First-principles data

the reaction Ru(cymene)(chd)* → Ru(cymene)* + chd* on Ru(0001) precovered with 5.0 O per nm² (1.59 nm² cell, chd: 1,3-cyclohexadiene, cymene: p-cymene) was studied in harmonic transition-state theory on RPBE//rev-vdW-DF2 (remark: the barrier may be too high, as the path starts above the reactants' lowest state; the path may rise further; any barrier to entering the layer is left out; only an estimate, as no saddle converged; may be too fast, as any rise to the separated fragments isn't counted), where its log10 of the reaction probability per collision from the gas (300 °C, if the layer doesn't block it) equals -28.8.
Within harmonic transition-state theory on r2SCAN+rVV10//rev-vdW-DF2, the elementary step RhCl(CO)₂* → RhCl(CO)* + CO* on Rh(211) at an Cl precoverage of 5.6 nm⁻² (simulation cell of 1.07 nm² in the surface plane) (remark: the same calculation in rev-vdW-DF2 missed its lab check on clean surfaces' barriers; the layer rearranges into a higher form than its reference, and a lower one may exist; any barrier to entering the layer is left out; the slab's lower magnetic state isn't used; may be too fast, as any rise to the separated fragments isn't counted) is found to have a log10 of the reaction probability per collision from the gas (300 °C, if the layer doesn't block it) of 0.0.
conversion of adsorbed Mo((CH₃)₃CN)2(N(CH₃)₂)2 into Mo((CH₃)₃CN)2(CH₃NCH₂)(N(CH₃)₂)* plus adsorbed H on Mo(110), CO precoverage 9.1 nm⁻² (simulation cell of 1.75 nm² in the surface plane) was studied in harmonic transition-state theory on optB88-vdW//rev-vdW-DF2 (remark: the same calculation in rev-vdW-DF2 missed its lab check on clean surfaces' barriers; any barrier to entering the layer is left out; may be too fast, as any rise to the separated fragments isn't counted), where its log10 of the reaction probability per collision from the gas (300 °C, if the layer doesn't block it) equals 0.0.
Within harmonic transition-state theory on RPBE//rev-vdW-DF2, the elementary step SiH₃Cl* → SiH₂Cl* + H* on the Si termination of TaSi₂(101̄2) at 15.7 nm⁻² F precoverage (simulation cell of 1.53 nm² in the surface plane) (remark: the layer has a lower arrangement that the search missed; the surface itself rearranges; counts from the reactant's rearranged layer; the top may be too high, as its layer is in a higher form than the reactant's; the search may have missed a lower arrangement of the layer; may include a further rebuilding of the surface; the saddle is mainly another motion than the bond's breaking) is found to have a log10 of the reaction probability per collision from the gas (300 °C, if the layer doesn't block it) of -18.2.